First-principles data

compound; space group; system; functional; remark; result
YLa2O3; P-3m1, trigonal; +2.4% biaxial strain in the (0001) plane, other dimensions held; MACE-MPA-0 (machine-learned potential); -; wavenumber of the lowest-lying optical phonon at the Brillouin zone centre (negative if imaginary) 86.23 1/cm
BeHF; I2_12_12_1, orthorhombic; -1% biaxial strain in the (100) plane; r²SCAN; -; "a 4.058 angstrom; lattice parameter b 4.465 angstrom; length of lattice vector c 6.731 angstrom; mass per unit volume 1.580 g/cm3; average nearest-neighbor distance 1.472 angstrom; minimum first-shell distance around F 1.546 angstrom"
K2ZnSnBi2; P3m1; -; optB86b-vdW; -; E_f -0.24 eV atom⁻¹
SnHgCl6; R-3, rhombohedral; -; HSE; -; effective mass of electrons 0.45 m_e
AlFe2MoN; P4/mmm, tetragonal; -; PBEsol+DMFT; -; "largest long-lived d-shell local moment in the paramagnetic state 1.467 Bohr magnetons; maximum instantaneous local moment of a d shell 2.144 Bohr magnetons; quasiparticle mass enhancement 1/Z 3.658"
ZnHgCdMg2Se5; Cm, monoclinic; on the lattice of Mg2CdHgZnS5; GGA-PBEsol; -; "average nearest-neighbor distance 2.416 angstrom; average of the 4 shortest interatomic distances from the Se site 2.457 angstrom"
SnSrNa2Br6; R3, rhombohedral; -; MACE-MPA-0 (machine-learned potential); -; E_f -1.65 eV atom⁻¹
SnRhV; F-43m, cubic; -; HSE; without LO-TO splitting; maximum zone-center phonon frequency (no LO-TO splitting) 235 1/cm
pyrite-type magnesium ditelluride; -; -; r²SCAN; -; "Poisson's ratio (Voigt–Reuss–Hill average) 0.247; polycrystalline longitudinal elastic wave velocity vl 3.800 km/s; polycrystalline transverse sound velocity 2.204 km/s; Debye characteristic temperature from elastic data 235.5 K"
AgCo2BO4; I-42m; -; TASK; not the ground state; effective mass of electrons 0.38 m_e
SnSeTe; P3m1, trigonal; -; rVV10; -; "density of states within about 0.2 eV of the Fermi energy 0.598 states/eV per atom; mean Fermi speed 6.909 10⁵ m/s"
GaNb4C2P; P-6m2, hexagonal; -; r²SCAN; -; bulk resistivity at room temperature 25.0 μΩ cm